DFT results

## Hg4MgSe4Te (space group Imm2, no. 44)
DFT-PBEsol results
lowest optical phonon at the zone centre (negative if imaginary): 17.20 cm⁻¹

## ZrNb2Mo3 (space group P4/mmm, no. 123)
DFT-PBEsol results
elastic constant C33: 302.1 GPa
elastic constant C44: 36.31 GPa
Drude plasma energy (mean over directions): 7.394 eV
Drude plasma energy (in the basal plane): 7.768 eV
Drude plasma energy (along c): 6.584 eV
resistivity times mean free path, ρλ (mean over directions): 6.187 10⁻¹⁶ Ω m²

## ZrRuFeSn (space group F-43m, no. 216), uniaxially strained by +1.6% along [110]
DFT-r2SCAN results
volume: 16.0 Å³/atom

## Ca3PdAl3Ge2 (space group P-62m, no. 189)
DFT-PBEsol results
bulk modulus: 71 GPa

## Ba2Ga4Se3STe4 (space group Pm, no. 6)
PET-MAD-S 1.6 (machine-learned potential) results
volume: 32.4 Å³/atom

## AgRhCuSi (space group F-43m)
DFT-HSE06 results
energy of formation: -0.15 eV/atom

## BaMn2Bi2 (space group I4/mmm, no. 139)
optB88-vdW results
calculated smallest direct gap: 0.391 eV

## Fe4Al3GaGe4 (space group I4mm, no. 107)
LAK results
remark: doubtful: it includes the strain energy of another functional's geometry
energy of formation: 0.18 eV/atom

## Y2ZrZn3 (space group C2/m, no. 12)
MACE-MPA-0 (machine-learned potential) results
volume: 21.2 Å³/atom

## MnGa2Al6 (space group P-62m, no. 189)
DFT-r2SCAN results
lowest optical phonon at the zone centre (negative if imaginary): 88.15 cm⁻¹

## Nb2V3Al (space group R-3m, no. 166), biaxial ε_∥ = +2.4%, (11-20) plane
PET-OMAD-S (machine-learned potential) results
remark: without LO-TO splitting
top optical phonon: 410 cm-1

## Ag4OBrI (space group I4mm, no. 107)
DFT-HSE06 results
energy of formation: -0.24 eV/atom